Computed values

When Y$_2$MnNi (Pmc2$_1$) is calculated with r²SCAN (remark: not an altermagnet), the spin polarisation of a current along its best direction is 0.00 %, the largest altermagnetic splitting is 0.00 eV and the mean altermagnetic splitting is 0.000 eV.
We ran r²SCAN+U on TiRuO$_4$ (P2$_1$/c) (remark: not an altermagnet) and found that its spin polarisation of a current along its best direction is 0.00 %, its largest altermagnetic splitting is 0.00 eV and its mean altermagnetic splitting is 0.000 eV.
We ran r²SCAN+U on CuMoO$_3$ (R$\bar{3}$c) (remark: not an altermagnet) and found that its spin polarisation of a current along its best direction is 0.00 %, its largest altermagnetic splitting is 0.00 eV and its mean altermagnetic splitting is 0.000 eV.
When CaMnFeHfO6 (P21) is calculated with r²SCAN (remark: not an altermagnet), the spin polarisation of a current along its best direction is 0.00 %, the largest altermagnetic splitting is 0.00 eV and the mean altermagnetic splitting is 0.000 eV.
We ran r²SCAN+U on InVO$_3$ (Cc) (remark: not an altermagnet) and found that its spin polarisation of a current along its best direction is 0.00 %, its largest altermagnetic splitting is 0.00 eV and its mean altermagnetic splitting is 0.000 eV.
We ran r²SCAN+U on MnTaO$_4$ (I4$_1$md) (remark: not an altermagnet) and found that its spin polarisation of a current along its best direction is 0.00 %, its largest altermagnetic splitting is 0.00 eV and its mean altermagnetic splitting is 0.000 eV.
When Rb$_2$CrCl$_5$·H$_2$O (Pnma) is calculated with r²SCAN+U (remark: not an altermagnet, but too close in energy to one to be ranked), the spin polarisation of a current along its best direction is 0.00 %, the largest altermagnetic splitting is 0.00 eV and the mean altermagnetic splitting is 0.000 eV.